As1 In5 Sb4 (#119), (100) surface plane, 7.0 Å film by DFT (PBE) => IP 4.61 eV
O2 Pb1 Sn1 (#99) by DFT-LDA => harmonic mean of the directional hole effective masses 3.613 mₑ
Nb2CSn MAX phase (P63/mmc), P substituting for C, 1 in 8 by DFT (PBEsol) => ΔE_sub 0.70 eV
P1 S3 Zn1 (#12), freestanding sheet, 1 layer by rev-vdW-DF2 => electron affinity χ 3.81 eV
laitakarite (Bi4Se3), neutral missing Se atom (3-fold site), 28-atom cell, Se-rich by PBEsol+D3(BJ) (remark: doubtful: it includes the strain energy of another functional's geometry) => defect formation energy 2.25 eV
Hf1 N3 Ta1 Zr1 (#156) by DFT (PBEsol) => cell parameter a 3.165 angstrom, cell parameter along the c axis 7.723 angstrom
lithium metaborate (LiBO2) (#122), (110) surface plane, 6.0 Å film by rSCAN => electron affinity χ 0.75 eV
Li4NH (I41/a), (001) surface, 4.9 Å film by r2SCAN meta-GGA => γ_surf 0.86 J m-2
Cd1 Hg3 Te4 (#221) by PET-OMat-S (machine-learned potential) => ΘD (elastic) 158.9 K
Ta3Ga2, (100) film, about 10 Å thick, with Cd for the outermost Ga by DFT (PBEsol) => density of states N(E) averaged over approximately EF ± 0.2 eV 0.796 states/eV per atom
Cu2 Ga1 O4 Sc1 (#164), neutral missing Ga atom, 32-atom cell by r2SCAN meta-GGA => average outward relaxation of the first-neighbor shell around the defect 0.188 angstrom, maximum host-atom displacement Δr_max 0.229 angstrom
As4 Ga5 Sb1 (#160) by DFT (PBE) => cell volume per atom 25.0 Å³ per atom